Simulation summary

According to r2SCAN, an O atom (bonded to 2 In and 1 Ga; 2.20 Å from the defect) at an O vacancy holding one H (charge -1; as H on metal; the missing O was bonded to 1 In and 2 Ga; nearest metals Ga at 2.0 Å, Ga at 2.2 Å, In at 2.3 Å, In at 2.8 Å and In at 3.5 Å) in amorphous In-Ga oxide (In:Ga = 1:1) (remark: not checked against measurements; a learned potential made the glass; metals trap two of the electrons, and in HSE06 such forms are almost never as stable as charge +1; includes a lasting rearrangement of the glass; without the cell's charged background, about 0.2 eV higher per unit of positive charge; with the core hole its sign may differ) has an initial-state O 1s core-level binding energy shift relative to the O average in the defect-free film of -0.30 eV and an initial-state O 1s core-level binding energy shift relative to the same atom in the defect-free structure of 0.23 eV.
At the r2SCAN level, interstitial Ir in amorphous Y2O3 (total charge +2, E_F halfway between the band edges, sample mean over cells with the metal at each cell's lowest-energy site) (remark: not checked against measurements; a learned potential made the glass; the glass settled further in some cells) shows a formation energy in the Ir-rich limit (bulk Ir reference) of 1.99 eV and a solution energy referenced to the isolated Ir atom of -5.11 eV.
At the ωB97M-V//ωB97X-D3(BJ) level, gaseous Ta(CH2SiMe3)Cl4 (name: tetrachloro(trimethylsilylmethyl)tantalum) shows a Ta 5d contribution to the orbital occupied by the extra electron at the optimized anion geometry of 73 %, a Cl 3p contribution to the orbital occupied by the extra electron at the optimized anion geometry of 18 %, a fraction of the relaxed anion's excess-electron orbital outside the occupied free-atom shells of 6 % and a root-mean-square radius of the excess electron's orbital at the optimized anion geometry of 1.7 Å.
At the ωB97X-D3(BJ) level, the gas-phase reaction Al(N(CH3)2)3 + O → Al(CH3NCH2)(N(CH3)2)2 + OH shows a Hirshfeld charge of Al in the first product of 0.59 e, a length of the newly formed O–H bond in the second product of 0.98 Å, a Mayer bond order of the second product's new oxygen–hydrogen bond of 0.99 and a q(O) (Hirshfeld, second product) of -0.17 e.
At the rev-vdW-DF2 level, SiH2CH3 on the Ni/Si-terminated NiSi(010) surface (b < a < c setting) (remark: a bond is so stretched that an adsorbate may be little more than its pieces; some starts fell apart, so it may be short-lived) shows an intramolecular Si–H bond length of the adsorbed species of 1.71 Å.
At the LAK on r2SCAN geometries level, a Ga atom (bonded to 5 O; 2.82 Å from the defect) at an O vacancy (charge +2; the missing O was bonded to 3 Ga; nearest metals Ga at 1.7 Å, Ga at 2.1 Å, Ga at 2.8 Å, Ga at 3.1 Å and Ga at 3.6 Å) in amorphous Ga2O3 (remark: such values missed their lab check; a learned potential made the glass; includes a lasting rearrangement of the glass; the sign means little, as η is near 1) shows a ⁷¹Ga C_Q of 33.3 MHz.
At the r2SCAN+rVV10 level, a free-standing (001) slab of polar orthorhombic (Pca21) ZrO2 with 3 cation layers (polar c axis, OH⁻ groups added to the positive face and H⁺ ions to the negative face, 1 of each per 27 Å² surface cell) (remark: not checked against measurements; the bare film is only metastable) shows a formation energy per pair of surface charges from the clean film and H2O (negative when energetically favoured) of -3.418 eV.
According to ωB97M-V//ωB97X-D3(BJ), the vapor-phase abstraction reaction of Sn(CH3)4 with hydrogen atoms producing Sn(CH2)(CH3)3 and H2 (remark: this method missed its lab check on activation energies) has an enthalpy of the doublet transition state relative to the separated reactants at 298 K of 39.1 kJ mol⁻¹.
At the RPBE ΔSCF on r2SCAN+rVV10 geometries level, a surface Cu atom (bonded to 9 Cu, and to O of the adsorbate; 0.1 Å above the adsorbate-free surface's top heavy atom) beside intact adsorbed SiMe3(OH) on bare Cu(111) (coverage 1.14 per nm²) (remark: its lab check passed, but had no case like this) shows a BE(Cu 2p3/2) relative to the Fermi edge with single-line experimental calibration of 932.42 eV and a Cu 2p3/2 chemical shift referenced to the substrate's own Cu 2p3/2 line of -0.39 eV.
According to r2SCAN+rVV10, ZrO2 in the tetragonal P42/nmc phase with 12.5% lanthanum and 6.25% tungsten substitution on the cation sublattice (zero pressure, one Zr26La4W2O64 SQS) (remark: not checked against measurements; the tetragonal cell is distorted, and is tetragonal only on average) has a pseudocubic lattice parameter, shortest axis of 5.141 Å, an intermediate pseudo-cubic cell parameter of 5.175 Å and a longest pseudocubic lattice constant of 5.305 Å.
According to transition-state theory on HSE06-D3(BJ)//r2SCAN+rVV10, the reaction O-Ta(NMe2)4* + H2O → O-Ta(NMe2)3(OH)* + HNMe2 (co-reactant's ligand exchange; following O-H* + Ta(NMe2)5 → O-Ta(NMe2)4* + HNMe2; the grafted Ta is bonded to one O and one OH of the surface) on hydroxylated (-111) surface of monoclinic HfO2, bearing 2.3 terminal and 2.3 bridging OH groups per square nanometre (in-plane supercell area 1.31 nm²) (remark: r2SCAN+rVV10 missed its lab check on barriers; a barrierless path may exist; the barrier may be largely the molecule's release from another site) has a log10 of the rate constant in s⁻¹ from the adsorbed state at 400 °C of 4.3.
At the PBEsol on HSE06 geometries level, aluminum incorporated on the silicon sublattice neighboring boron incorporated on the silicon sublattice (Al_{Si}–B_{Si}) in orthorhombic Si2N2O (disilicon dinitride oxide) (#36) (charge 0, spin 1, about C1 symmetry, nucleus: Al with 1 O at 1.70 Å and 3 N at 1.81 to 1.93 Å, part of the defect, 1.93 Å from the atom with the most spin) (remark: the isotropic part lacks core polarization) shows a ²⁷Al isotropic hyperfine coupling constant of -10.5 MHz and an axial part b of the aluminum-27 hyperfine interaction (A∥ = A_iso + 2b) of 0.29 MHz.